Calculated properties

## amorphous HfO₂ with 6.7 OH/nm², tetraisopropoxohafnium adsorbed on a full inhibitor layer of bis(dimethylamino)dimethylsilane (bound by SiMe2(NMe2)2 + H* → SiC4H12N* + C2H7N; 1.7 per nm²), 1.19 nm² supercell, gas pressure 10 Pa
transition-state theory on rev-vdW-DF2//r2SCAN+rVV10 results
remark: not checked against measurements; crowded by its periodic images; one patch of a glass that a learned potential made; with estimated vibrations
log₁₀ of the equilibrium fractional surface coverage of the undissociated molecule at 250 °C, reactions excluded: -8.5

## TiN (100), bare, bis(ethylcyclopentadienyl)ruthenium adsorbed on a full inhibitor layer of CF3C2H4SH (bound by CF3C2H4SH → C3H4SF3* + ½ H2; 5.6 per nm²), 1.78 nm² supercell, gas pressure 10 Pa
transition-state theory on optB88-vdW//r2SCAN+rVV10 results
remark: not checked against measurements; with estimated vibrations
log₁₀ of the equilibrium fractional surface coverage of the undissociated molecule at 250 °C, reactions excluded: -6.2